Simulation summary

* intermetallic ScPtAg2 (I4/mmm): r2SCAN meta-GGA EFG tensor eigenvalue Vzz for Pt -31.1 ×10²¹ V/m², quadrupole asymmetry parameter for platinum 0.00
* Na4RuH6 (sodium ruthenium hydride) (R-3c), at T = 300 K: r2SCAN meta-GGA median free path ℓ of the phonons that carry heat 16 nm, τ_median of heat-conducting phonons 5.7 ps
* rhombohedral AlLaO3, Al monovacancy (V_Al): HSE06 hybrid DFT metastable acceptor ionization energy (0/−1) 1.16 eV, metastable E_CBM - E(0/−1) 4.30 eV, metastable E(−1/−2) - E_VBM 1.27 eV, metastable E_CBM - E(−1/−2) 4.20 eV, metastable E(−2/−3) - E_VBM 0.87 eV, metastable E_CBM - E(−2/−3) 4.59 eV
* hexagonal In2Se3 (10-10) grown on trigonal GeO2 (10-11): r2SCAN+rVV10 work of separation per unit area 0.57 J m-2, interface dipole (ID) -0.17 eV
* Cu2CdSnTe3S (Cm), Sb on Sn's site: HSE06 hybrid DFT E(+1/0) - E_VBM 0.37 eV, donor ionization energy (+1/0) 0.36 eV
* R-3m MgB9N(10-11) on I4/mmm Bi2O2Se(112): r2SCAN+rVV10 work of separation per unit area 1.68 J m-2, minimum interfacial distance 1.45 Å, interface dipole (ID) 0.46 eV
* intermetallic La2MgAg4In3 (P-4m2): r2SCAN meta-GGA elastic stiffness constant C12 42.4 GPa
* CCuN2 (Cmcm): r2SCAN shifted to the HSE06 gap n at 589 nm 3.93, Δn at 589 nm 5.459
* Y2TaPt3Si4 (yttrium tantalum platinum silicide) (P-4m2): r2SCAN meta-GGA EFG tensor eigenvalue Vzz for Ta -2.28 ×10²¹ V/m², unsigned quadrupole coupling constant (QCC) of Ta 175 MHz, highest pure quadrupole resonance frequency of tantalum 37.5 MHz
* intermetallic HoPt2In (P63/mmc): r2SCAN meta-GGA EFG tensor eigenvalue Vzz for Pt -15.7 ×10²¹ V/m², quadrupole asymmetry parameter for platinum 0.00
* Ba8BiP4 (F-43m): r2SCAN+rVV10 volume 48.0 A^3/atom
* YBiO3 (Pnma), Sn on Bi's site, in the growth that favours it most: r2SCAN with HSE06 band edges formation energy at the VBM for charge state +1 -0.29 eV
* intermetallic VRhIrPt (Pmmm): r2SCAN + spin-orbit coupling orbital contribution to the Ir magnetic moment with spins oriented along the c axis 0.055 μB, orbital contribution to the Pt magnetic moment with spins oriented along the c axis 0.018 μB
* intermetallic BaCoGa2 (Cmcm): r2SCAN + spin-orbit coupling orbital contribution to the Ba magnetic moment with spins oriented along the c axis -0.003 μB, local orbital moment on Ba for spin quantisation along the a axis -0.001 μB
* intermetallic Fe14IrGa (Cmmm), 193Ir Mössbauer spectroscopy: r2SCAN meta-GGA quadrupolar splitting for Ir 2.35 mm/s, EFG tensor eigenvalue Vzz for Ir 15.1 ×10²¹ V/m², quadrupole asymmetry parameter for iridium 0.25
* Ag2CdSSe3Sn (Cm), S monovacancy (V_S): DD-RSH-CAM (remark: further charges may be stable) E(+2/0) - E_VBM 0.33 eV, E_CBM - E(+2/0) 0.78 eV